compound & space group & case & functional & theoretical bandgap [eV] \\
\hline
ordered Hf₀.₅Zr₀.₅S₁.₅Te₀.₅ & Cm & -0.75% biaxial strain in the (100) plane & r²SCAN+SOC & 0.00 \\